First-principles data

With r2SCAN, we obtain for monoclinic MgO₂S₄V₂ [Cm, #8] a volume of 19.5 Å³/atom.